DFT results

Task: estimate the HSE06 with spin–orbit coupling result for orthorhombic HfGeTe4 (Cmc21, #36).
Answer: undoped Seebeck coefficient (c, 300 K) 314 μV/K, undoped Seebeck coefficient (c, 600 K) 171 μV/K and undoped Seebeck coefficient (c, 900 K) 112 μV/K

Q: What does r2SCAN with spin–orbit coupling give for tetragonal perovskite strontium tantalum oxynitride (remark: The undoped crystal's own electrons and holes change the coefficient by 10 μV/K or more up to 10¹⁸ per cm³ at 900 K, and the second set's often at heavier doping and lower temperature too. Those values hang on the gap, and on giving electrons and holes the same relaxation time. r2SCAN usually makes a gap too narrow. HSE06 gives these bands a gap of 1.94 eV)?
A: The undoped Seebeck coefficient (a, 600 K) is -805 μV/K, the undoped Seebeck coefficient (a, 900 K) is -627 μV/K, the undoped Seebeck coefficient (c, 600 K) is 582 μV/K and the undoped Seebeck coefficient (c, 900 K) is 352 μV/K.

Task: estimate the r2SCAN with spin–orbit coupling result for hexagonal zirconium diselenide (P63mc, #186) (remark: The undoped crystal's own electrons and holes change the coefficient by 10 μV/K or more up to 10¹⁸ per cm³ at 600 K and up to 10¹⁹ at 900 K, and the second set's often at heavier doping and lower temperature too. Those values hang on the gap, and on giving electrons and holes the same relaxation time. r2SCAN usually makes a gap too narrow. HSE06 gives these bands a gap of 0.92 eV).
Answer: undoped Seebeck coefficient (a, 600 K) -107 μV/K, undoped Seebeck coefficient (a, 900 K) -105 μV/K, undoped Seebeck coefficient (c, 600 K) 640 μV/K and undoped Seebeck coefficient (c, 900 K) 460 μV/K

Task: estimate the r2SCAN with spin–orbit coupling result for Bi3InS6 (Cmc21) (remark: The undoped crystal's own electrons and holes change the coefficient by 10 μV/K or more up to 10¹⁸ per cm³ at 900 K, and the second set's often at heavier doping and lower temperature too. Those values hang on the gap, and on giving electrons and holes the same relaxation time. r2SCAN usually makes a gap too narrow. HSE06 gives these bands a gap of 1.46 eV).
Answer: undoped Seebeck coefficient (600 K) -149 μV/K and undoped Seebeck coefficient (900 K) -122 μV/K

Task: estimate the r2SCAN with spin–orbit coupling result for orthorhombic lead selenide (Cmcm, #63) (remark: The undoped crystal's own electrons and holes change the coefficient by 10 μV/K or more up to 10¹⁹ per cm³ at 900 K, and the second set's often at heavier doping and lower temperature too. Those values hang on the gap, and on giving electrons and holes the same relaxation time. r2SCAN usually makes a gap too narrow. HSE06 gives these bands a gap of 0.88 eV).
Answer: undoped Seebeck coefficient (600 K) 64 μV/K and undoped Seebeck coefficient (900 K) 3 μV/K

Task: estimate the r2SCAN with spin–orbit coupling result for YAgSi (P-62m) (remark: The undoped crystal's own electrons and holes change the coefficient by 10 μV/K or more up to 10²⁰ per cm³ at 300 K, up to 10²¹ at 600 K and up to 10²¹ at 900 K, and the second set's often at heavier doping and lower temperature too. Those values, of which some even have their sign reversed, hang on the overlap, and on giving electrons and holes the same relaxation time. r2SCAN can close a real gap. HSE06 gives these bands no gap).
Answer: undoped Seebeck coefficient (300 K) -18 μV/K, undoped Seebeck coefficient (600 K) -15 μV/K and undoped Seebeck coefficient (900 K) -5 μV/K

Q: What does r2SCAN with spin–orbit coupling give for Sr4Sn4O11 (Pm) (remark: The undoped crystal's own electrons and holes change the coefficient by 10 μV/K or more up to 10¹⁹ per cm³ at 600 K and up to 10²⁰ at 900 K, and the second set's often at heavier doping and lower temperature too. Those values, of which some even have their sign reversed, hang on the gap, and on giving electrons and holes the same relaxation time. r2SCAN usually makes a gap too narrow. HSE06 gives these bands a gap of 0.64 eV)?
A: The undoped Seebeck coefficient (300 K) is -294 μV/K, the undoped Seebeck coefficient (600 K) is -176 μV/K and the undoped Seebeck coefficient (900 K) is -140 μV/K.

Q: What does r2SCAN with spin–orbit coupling give for SrBiBS4 (C2/m)?
A: The undoped Seebeck coefficient (900 K) is -235 μV/K.